{"compound": "Ru solute at the bcc Mo Σ17(530)[001] STGB", "system": "on Mo sites, solute coverage 1.15 atoms/nm²", "method": "DFT-r2SCAN", "shortest Ru-Mo distance [Å]": 2.46, "Bader charge of the Ru solute [e]": -0.90, "expansion normal to the boundary, relative to the clean one [Å]": -0.02}
{"compound": "amorphous SiBCN with 8 at.% H (Si28B24N54C8H10 model)", "system": "reaction Si-C + HBr → Si-Br + H-C of one molecule with one Si-C bond, one site picked for a low-lying TS, d(Si–C) = 1.93 Å, attacked Si bound to 3 N + 1 C, leaving C to 2 B + 2 Si, ∠Si–C–X = 95°, 112°, 129°", "method": "r2SCAN+rVV10", "remark": "the glass is a bond-switching model; this glass's gap and easiest reactions may be those of defects", "zero-point correction to the energy of the molecule beside the bond before it reacts (relative to the free gas and the empty glass) [eV]": 0.05, "zero-point correction to the transition-state energy (relative to the free gas and the empty glass) [eV]": -0.03, "zero-point correction to the reaction energy (from the free gas and the empty glass) [eV]": 0.15}
{"compound": "a free-standing (001) film of 6 cation layers cut from polar orthorhombic (Pca21) Hf0.5Zr0.5O2", "system": "polar axis c, Hf and Zr in alternate planes, with 1 × (F⁻ added on the positive face and O replaced by F on the negative face) per 26 Å² cell", "method": "r2SCAN+rVV10", "remark": "not checked against measurements; the k-mesh can miss a band edge", "ionisation energy (polarization's positive face) [eV]": 6.41, "ionisation energy (polarization's negative face) [eV]": 7.34, "electron affinity (polarization's positive face) [eV]": 2.69, "electron affinity (polarization's negative face) [eV]": 3.62, "calculated band gap (counting any surface states) [eV]": 3.72}
{"compound": "cell of 16 MgO formula units in the NaCl structure with 1 Be substituting for Mg", "system": "(001) film clamped to the lattice of NbN, space group Cm, pseudocubic axes a ≤ b, single domain at 0 K and fixed strain", "method": "r2SCAN+rVV10 with PBEsol's Born charges and ε∞", "remark": "not checked against measurements; r2SCAN+rVV10 misses the rise in permittivity seen in real (Be,Mg)O films", "permittivity between fields of ±1 MV/cm (normal to the film)": 7.26, "polarization induced by 1 MV/cm (normal to the film, in the stiffer sense) [μC/cm²]": 0.55, "energy density stored at 1 MV/cm (normal to the film, in the stiffer sense) [J/cm³]": 0.28}
{"compound": "clean (0001) surface of ruthenium", "system": "reaction Hf(NMe2)4 → Hf(NMe2)4* (between the inhibitors; Hf(NMe2)4 = tetrakis(dimethylamido)hafnium) at a full inhibitor layer of 1,2,4-triazole (bound by triazole → C2H3N3*; 3.8 per nm²), less one molecule per cell,, 1.57 nm² supercell", "method": "r2SCAN+rVV10", "remark": "not checked against measurements; the inhibitors move aside, over an unknown barrier", "reaction energy (from the separated reactants to the adsorbed products) [eV]": -2.06}
{"compound": "an extra Co atom in amorphous SiO2", "system": "charge +3, mean over cells' lowest sites", "method": "DFT-r2SCAN", "remark": "a learned potential made the glass; charge or spin leaves the guest in some cells", "Bader charge of Co [e]": 1.55, "net spin moment [μB]": 4}
{"compound": "diamond-cubic Ge", "system": "point defect Co_{Ge}", "method": "DFT-HSE06", "remark": "a further charge may be stable; this method missed its lab check", "highest stable charge [e]": 0.00}
{"compound": "dissociation of NiF2 into NiF and F in the gas phase", "method": "r2SCAN-D4//ωB97X-D3(BJ)", "remark": "not checked against measurements; an electronic state is unsure", "bond dissociation energy at 0 K [eV]": 5.36}
{"compound": "amorphous oxide with a metal composition of In:Ga:Zn = 4:2:3", "system": "O atom (bonded to 2 In and 1 Zn; 2.83 Å from the defect) at an O vacancy holding one H (charge -1; as H on metal; the missing O was bonded to 2 In and 2 Zn; nearest metals Zn at 1.8 Å, Zn at 1.9 Å, In at 2.1 Å, In at 2.5 Å and Zn at 3.6 Å)", "method": "DFT-r2SCAN", "remark": "not checked against measurements; a learned potential made the glass; it may ionize in a larger cell; metals trap two of the electrons, and in HSE06 such forms are almost never as stable as charge +1; without the cell's charged background, about 0.2 eV higher per unit of positive charge; with the core hole its sign may differ", "initial-state O 1s binding-energy shift (relative to its element's mean in the defect-free film) [eV]": -0.17, "initial-state O 1s binding-energy shift (relative to the same atom without the defect) [eV]": 0.20}
{"compound": "wurtzite GaN", "space_group": "P63mc", "system": "point defect Ga_{i}, overall spin moment 1 μB when the defect charge is +2, 0 μB when it is +1", "method": "DD-r2SCAN + one-dimensional multiphonon theory with HSE06 coupling", "remark": "one vibration describes it poorly; such values missed their lab check badly, and real capture can be far faster", "direct multiphonon capture cross-section at 300 K (hole capture at charge +1) [cm²]": 1.2e-24}
{"compound": "germanium-doped zinc blende Al0.75Sc0.25N, 12.5% of cation sites, with vacancy compensation on 4.17% of cation sites", "system": "cell and ions relaxed to zero stress, single Al28Sc12Ge6N48 SQS cell", "method": "DFT (LDA)", "remark": "not checked against measurements", "energy relative to the wurtzite phase [meV per formula unit]": 89.4}
{"compound": "amorphous oxide with a metal composition of In:Ga:Zn = 2:1:1", "system": "O atom (bonded to 2 In and 1 Ga; 2.71 Å from the defect) at an O vacancy holding two H (charge +2; as one H on metal and a hydroxyl; the missing O was bonded to 3 In; nearest metals In at 1.9 Å, In at 2.1 Å, In at 2.3 Å, In at 3.1 Å and Ga at 3.3 Å)", "method": "HSE06 on r2SCAN geometries", "remark": "such values missed their lab check; a learned potential made the glass", "quadrupole coupling C_Q of ¹⁷O [MHz]": 4.90}
{"compound": "NH3 adsorbate on Co(0001)", "method": "RPBE//rev-vdW-DF2", "remark": "the same calculation in rev-vdW-DF2 missed its lab check on binding energies", "harmonic free energy of adsorption at 10 Pa (200 °C) [eV]": 0.73, "harmonic free energy of adsorption at 10 Pa (300 °C) [eV]": 0.95, "harmonic free energy of adsorption at 10 Pa (400 °C) [eV]": 1.16}
{"compound": "gas-phase dissociative ionization e⁻ + SiF2(NEtMe) → SiF2⁺ + NEtMe + 2 e⁻", "method": "PBE0-D3(BJ)//ωB97X-D3(BJ)", "remark": "not checked against measurements", "thermochemical threshold energy at 0 K [eV]": 12.70}
{"compound": "ZrSiO4 (amorphous)", "system": "reaction Si-O + H2O → Si-OH + H-O of one molecule with one Si-O bond, at one 1.64 Å bond of the attacked SiO4 unit, selected for low transition-state energy, the leaving O bound to 1 Si and 2 Zr at 100° and 137° from the bond", "method": "transition-state theory on r2SCAN+rVV10", "remark": "not checked against measurements; a learned potential made the glass; other bonds change too; the highest of 2 saddles; includes the molecule's move from another atom, where it may react more easily; the attacked bond doesn't fully break; no tunnelling or back reaction", "log10 of the prefactor in s⁻¹ (including the zero-point term, 25 °C)": 14.6, "log10 of the prefactor in s⁻¹ (including the zero-point term, 400 °C)": 13.6, "log10 of the prefactor in s⁻¹ (including the zero-point term, 900 °C)": 13.3}
{"compound": "monolayer H-terminated Si(110) (one H per top Si atom) after uptake of a further 1.6 H atoms per nm²", "system": "reaction 1/2 H2(g) → H(surface), 1.25 nm² surface cell", "method": "RPBE//r2SCAN+rVV10", "remark": "r2SCAN+rVV10 missed its lab check on metals; a rebuilt layer, which a real surface needn't reach", "mean reaction energy (from zero up to this coverage) [eV]": 0.26}
{"compound": "the gas-phase dissociation Ni(CO)3(PH3) → Ni(CO)3 + PH3", "method": "PBE0-D3(BJ)//ωB97X-D3(BJ)", "remark": "not checked against measurements", "bond dissociation energy at 0 K [eV]": 0.98}
{"compound": "amorphous SiO2 surface bearing 4.1 OH groups per nm²", "system": "reaction O-H* + Hf(MeCp)2Me2 → O-Hf(MeCp)2Me* + CH4 (Hf(MeCp)2Me2 = dimethylbis(methylcyclopentadienyl)hafnium) at a full inhibitor layer of (dimethylamino)trimethylsilane (bound by SiMe3(NMe2) + H* → SiC3H9* + C2H7N; 2.8 per nm²), 1.45 nm² supercell", "method": "optB88-vdW//r2SCAN+rVV10", "remark": "not checked against measurements; from a constrained structure, not a true saddle; one patch of a glass that a learned potential made; the slab has a lower form", "transition-state energy (relative to the separated reactants) [eV]": 1.49, "activation barrier (from the adsorbed state) [eV]": 2.37, "shift of the transition-state energy by the inhibitor (inhibited less uninhibited surface, each at its best site) [eV]": 2.27}
{"compound": "an isolated pair of neutral Ca and Te atoms", "system": "lowest electronic state found, head-on collision, by centre-of-mass energy", "method": "scalar-relativistic MP2", "remark": "not checked against measurements", "distance of closest approach (at 1 eV) [Å]": 2.071, "distance of closest approach (at 3 eV) [Å]": 1.969, "distance of closest approach (at 10 eV) [Å]": 1.757, "distance of closest approach (at 30 eV) [Å]": 1.474, "distance of closest approach (at 100 eV) [Å]": 1.157, "distance of closest approach (at 300 eV) [Å]": 0.865}
{"compound": "underdense amorphous InGaZnO4 of density 4.75 g/cm³", "system": "Ga atom (bonded to 4 O at 1.84 to 1.88 Å), defect-free, melt-quenched sample 8", "method": "HSE06 on r2SCAN geometries", "remark": "such values missed their lab check; a learned potential made the glass", "quadrupole coupling C_Q of ⁷¹Ga [MHz]": -9.2}
{"compound": "reactant complex of the gas-phase reaction Si(CH3)2(N(CH3)2)2 + Si(OH)(OSiH3)3 → Si(OH)(CH3)2(N(CH3)2) + Si(OSiH3)3(N(CH3)2)", "system": "singlet; second reactant: a molecular model of a lone silanol; surface modeled: silica", "method": "ωB97X-D3(BJ)", "entropy at 298 K and 1 bar relative to the separated reactants [J/(mol K)]": -213.6, "N-H distance (additional bond between the two reactants) [Å]": 1.68, "N-H Mayer bond order (additional bond between the two reactants)": 0.14, "total Hirshfeld charge on the first reactant's atoms [e]": 0.18}
{"compound": "aqueous cleavage of the B-O bond of [B(OH)3-OSiH3]⁻ (a cluster model of borosilicate glass) by F⁻", "system": "3 more waters included explicitly, 1 mol dm⁻³ etchant, proceeds dissociatively", "method": "PBE0-D3(BJ)/SMD//B3LYP-D4", "remark": "this method missed its lab check; continuum solvation is poor at so high a charge", "Gibbs energy barrier at 25 °C (largest rise from the reactants or any minimum reached first) [kJ/mol]": 58.0, "log10 of the Eyring rate per bond in s⁻¹ (25 °C, 1 mol/L of etchant)": 2.6}
{"compound": "RuSi", "space_group": "Pm-3m", "system": "C bound to the Ru vacancy", "method": "PBEsol on rescaled r2SCAN geometries", "remark": "not checked against measurements", "log10 of the vacancies per host atom needed to trap half of the C (100 °C)": -13.1, "log10 of the vacancies per host atom needed to trap half of the C (400 °C)": -7.7, "log10 of the vacancies per host atom needed to trap half of the C (800 °C)": -5.2}
{"compound": "hydroxylated monoclinic HfO2(-111), with 2.3 terminal OH and 2.3 bridging OH per nm²", "system": "Si atom (bonded to H and 3 N) of intact adsorbed SiH(NMe2)3, coverage 0.76 per nm²", "method": "r2SCAN ΔSCF on r2SCAN+rVV10 geometries", "remark": "not checked against measurements", "core-level Si 2p3/2 binding-energy shift (relative to Si bonded to H and 3 N in gaseous SiH(NMe2)3) [eV]": 0.37, "initial-state part of the Si 2p3/2 shift (relative to Si bonded to H and 3 N in gaseous SiH(NMe2)3) [eV]": 1.36, "final-state (screening) part of the Si 2p3/2 shift (relative to Si bonded to H and 3 N in gaseous SiH(NMe2)3) [eV]": -0.99}